Calculated properties

Formula	Space group	Functional	Result
tetragonal rutile vanadium(IV) oxide	-	r2SCAN+U+rVV10 fit to orders, mean field	mean-field estimate of the Curie point from Jij fitted to spin-configuration energies 96 K
Fe₈B₁₂O₂₉	P-43m	r2SCAN+U	calculated density 4.06 g/cm³
CsVF4	P4/mmm	r2SCAN+U	degree of spin polarisation of a current flowing in the best direction 0.0 %; maximum altermagnetic spin splitting 0.00 eV; avg. altermagnetic splitting ΔE_avg 0.000 eV
Eu₃InO	Pm-3m	r2SCAN	total magnetic moment per atom 0.0 μB per atom
BaCaGe	Pnma	r2SCAN	enthalpy of formation -0.7 eV/atom
RuAuCd₂H₂	P4/mmm	r2SCAN	rigidity modulus 42 GPa; tensile modulus 112 GPa
Ba₂H₄P₂O₆(HPO₄)	P1	r2SCAN	calculated density 3.21 g/cm³; energy above the convex hull of competing phases 29 meV/atom; cohesive energy per atom 4.84 eV/atom
W₃Os₄B₃	P6₃mc	r2SCAN	enthalpy of formation -0.1 eV/atom
RbCrCl₃	C2/c	PBE	calculated minimum direct band gap 0.83 eV
K₂Ni(O₂)₂	Immm	G0W0 with the Bethe-Salpeter equation (from r2SCAN)	lowest direct excitonic transition energy from G₀W₀ and the Bethe–Salpeter equation 0.95 eV; lowest singlet exciton binding energy based on G0W0 quasiparticle energies 3.62 eV
LiSc2NbO6	R3	r2SCANh	enthalpy of formation -3.3 eV/atom
CsRb₂K₂Br₅	Immm	r2SCAN+rVV10	volume per atom 40 Å3/atom